Simulation summary

We ran r2SCAN+rVV10 on a surface O atom (bonded to 2 H and Al; donating 2 H bonds to O; level with the adsorbate-free surface's top heavy atom; one of 2 alike) beside reacted SiH2Cl2 (split into ClH2Si (on O) and Cl (with no bond to the surface)) on (3OH + H2O)/AlN(0001) with one adsorbate on each top-layer Al (θ = 1.00 nm⁻²) (remark: the slab has an unscreened polarization field; the surface is metastable, as it has a lower form; other products may be lower) and found that its shortest O–H bond is 1.01 angstrom, its largest bonded O–H distance is 1.02 angstrom, its interatomic distance between bonded O and Al atoms is 1.84 angstrom and its minimum d(H···A) for hydrogen bonds donated to O is 1.63 angstrom.
When the Ta-Sr pair (Ta(Zr)–Sr(Zr)) in baddeleyite (ZrO2) (charge 0, spin 1/2, about C1 symmetry, nucleus: Zr with 7 O at 2.04 to 2.31 Å, 3.91 Å from the atom with the most spin) is calculated with DFT-HSE06 (remark: this charge is never the stable one; the isotropic part is numerically unsure by about 3 MHz; the isotropic part lacks core polarization), the smallest-magnitude principal value of the ⁹¹Zr hyperfine tensor is -3.71 MHz, the intermediate-magnitude principal value of the ⁹¹Zr hyperfine tensor is -3.81 MHz and the ⁹¹Zr hyperfine interaction tensor eigenvalue of greatest magnitude is -14.2 MHz.
When the reactant complex of the gas-phase abstraction Rh(acac)(cod) + CH3 → Rh(cyclo[CH2CH2CHCHCH2CHCHCH])(acac) + CH4 (doublet; acac: acetylacetonate, cod: 1,5-cyclooctadiene) is calculated with ωB97X-D3(BJ), the interatomic distance R(C-H) for the bond cleaved during the reaction is 1.10 angstrom, the C–H Mayer BO (bond cleaved in the reaction) is 0.93, the C–H separation for the bond created by the reaction is 2.87 angstrom and the Mayer bond order of the new C–H bond made by the reaction is 0.00.
When Rh replacing Al in cubic ordered AlSb0.125As0.875 (#216) (ordered-alloy host, Wyckoff position 16e, coordinated by 3 As and 1 Sb (mean bond length 2.49 Å)) is calculated with r2SCAN with HSE06 band edges (remark: such peaks were too low in GaN), the peak photon energy emitted if electron capture by the +1 charge state is radiative is 0.80 eV.
We ran PBEsol on rescaled r2SCAN geometries on a N interstitial defect in hexagonal TiB2 (#191) (at 1 bar N2, assuming no compound formation) (remark: not checked against measurements) and found that its log₁₀ solubility of N (N/host atomic ratio) at 100 °C is -63.6, its log₁₀ solubility of N (N/host atomic ratio) at 400 °C is -37.3 and its log₁₀ solubility of N (N/host atomic ratio) at 800 °C is -24.9.
When a Rh interstitial defect in wurtzite GaN (#186) (charge +1, spin 1, about C3v symmetry, nucleus: Rh with 6 N at 2.22 to 2.43 Å and 6 Ga at 2.29 to 2.61 Å, part of the defect and with the most spin) is calculated with PBEsol on HSE06 geometries (remark: transition-metal guests' couplings missed their lab check; the orbital term is left out, and may be large), the A_iso(¹⁰³Rh) is 32.0 MHz and the anisotropic ¹⁰³Rh hyperfine constant b (A∥ = a + 2b) is 2.21 MHz.
We ran r2SCAN+rVV10 on RuCp2 adsorbed on bare β-Si3N4(0001) (coverage 0.67 per nm², intact) (remark: partly dissociated, with a bond stretched by over 18%; the surface is metastable, as it has a lower form) and found that its energy cost of distorting the adsorbate from its free geometry to its adsorbed geometry is 6.77 eV and its interaction energy (E_int) of the distorted fragments, adsorbate and surface is -12.06 eV.
When the vacancy-C pair (Vac(B)–C(N)) in cubic BN (#216) (charge 0, spin 1, about C3v symmetry, nucleus: B with 4 N at 1.53 to 1.58 Å, 1.53 Å from the atom with the most spin, mean of 6 alike) is calculated with DFT-HSE06 (remark: the sign means little, as η is near 1), the nuclear quadrupole coupling constant of ¹¹B is 0.29 MHz and the nuclear quadrupole coupling asymmetry η is 0.90.
When an added F atom (bonded to 1 Zr at 2.08 Å and 1 Hf at 2.09 Å with an angle of 113°; 0.3 Å into the orthorhombic Hf0.5Zr0.5O2 from the interface) at an O vacancy with added 2 F (charge +2; 0.3 Å into the orthorhombic Hf0.5Zr0.5O2 from the interface) in a stack of orthorhombic Hf0.5Zr0.5O2(100) on amorphous SiO2 is calculated with r2SCAN ΔSCF on HSE06 geometries (remark: atoms' shifts narrowly missed their lab check; one small model of the interface; the alloy is an ordered stand-in; the defect has rebonded away from its first site), the core-level F 1s binding energy (from the valence band maximum of orthorhombic Hf0.5Zr0.5O2, calibrated to one measured line) is 683.70 eV.
When an In atom (neighbours O at 2.10, 2.10, 2.15, 2.17 and 2.43 Å; H at 1.87 Å; nearest metal In at 3.12 Å; 1.87 Å from the defect) at an O vacancy holding one H (charge -1; as H on metal; the missing O was bonded to 3 In; nearest metals In at 1.9 Å, In at 2.0 Å, In at 2.4 Å, In at 3.0 Å and Ga at 3.5 Å) in amorphous multicomponent oxide with In, Ga and Zn cations in a mole ratio of 3:2:1 is calculated with DFT-r2SCAN (remark: not checked against measurements; a learned potential made the glass; metals trap two of the electrons, and in HSE06 such forms are almost never as stable as charge +1; without the cell's charged background, about 0.2 eV higher per unit of positive charge; with the core hole its sign may differ), the initial-state In 1s binding energy relative to the average for indium in the defect-free film is -0.26 eV and the initial-state In 1s core-level binding energy shift relative to the same atom in the defect-free structure is -0.45 eV.
We ran RPBE + transition-state theory with a kT/h prefactor on an O vacancy near the interface of monoclinic HfO2(001) on amorphous SiO2 (6.0 Å into the amorphous SiO2 from interface 1, total charge 0, reaction: Si-Si + HCl → Si-Cl + H-Si) (remark: one path at one site in one model; not checked against measurements) and found that its zero-point-corrected log10 of the reverse reaction rate in s⁻¹ at 125 °C is -8.4 and its zero-point-corrected log10 of the reverse reaction rate in s⁻¹ at 400 °C is 0.5.
We ran PBEsol ΔSCF on r2SCAN+rVV10 geometries on a C atom (bonded to H, 2 C and Ni, and to Mo of the surface; one of 2 alike) of intact adsorbed NiCp2 on bare Mo(110) (coverage 0.89 per nm²) (remark: not checked against measurements; partly dissociated, with a bond stretched by over 18%; at best metastable, as a reacted form is lower) and found that its EB(C 1s) + Φ(adsorbate-free surface) − EB(C 1s of C bonded to 4 H in gas-phase CH4) is -1.81 eV.
When one impact of a neutral 25 eV Ar atom on H-terminated Si(100)-(2×1) with 6.8 H per nm² replaced by Cl (perpendicular incidence, path 1.95 Å from Cl lying 1.9 Å above the top and 1.23 Å from Si lying 2.5 Å below the top, slab temperature 0 K) is calculated with r2SCAN molecular dynamics (remark: not checked against measurements; one trajectory, not a mean), the E_kin(reflected Ar) is 0.82 eV, the energy ratio E1/E0 of the scattered Ar projectile is 3.3 %, the final polar angle of the scattered Ar atom relative to the surface normal is 34 deg and the change in flight direction of the Ar projectile on reflection is 146 deg.
We ran DFT-r2SCAN on Tc replacing Mg in periclase (MgO) (N↑ − N↓ equivalent to 3 μB at q = +2 and 2 μB at q = +1) (remark: such values missed their lab check) and found that its relaxation energy in charge state +2, from the equilibrium geometry of charge state +1 is 1.12 eV, its Huang–Rhys S of the final charge state +2 after a vertical transition at the geometry of charge state +1 is 14, its effective phonon frequency ħΩ for charge state +2 in the +2/+1 configuration coordinate diagram is 76 meV, its relaxation energy in charge state +1, from the equilibrium geometry of charge state +2 is 1.13 eV, its Huang–Rhys S of the final charge state +1 after a vertical transition at the geometry of charge state +2 is 14 and its effective phonon frequency ħΩ for charge state +1 in the +2/+1 configuration coordinate diagram is 75 meV.
When the reaction C2H5* → C2H5(g) (desorption of a radical) at a surface Al atom on otherwise clean (110)-oriented AlAs surface (one As neighbor left uncapped, A_cell = 1.36 nm²) is calculated with HSE06-D3(BJ)//r2SCAN+rVV10 (remark: not checked against measurements), the reaction energy for desorption is 1.38 eV.
We ran r2SCAN+rVV10 on the band of the Hf-O stretch of OH bonded to three Hf (mixed with the symmetric Hf-O stretch of OH bonded to two Hf; the higher in wavenumber of 2 such; one mode per cell) at the reacting site before the step O-H* + O-HfCl3* → (O)2HfCl2* + HCl (earlier: HfCl4 binds at O-H and loses Cl as HCl; one surface proton had also moved) on HfO2(001) (monoclinic, hydroxylated, 7.6 bridging OH/nm²) (computational cell 1.1 nm² in area) (remark: not checked against measurements; less sure, as it couples to atoms that were held) and found that its infrared intensity I⊥ (per cell, field perpendicular to the surface plane) is 1.0 km/mol.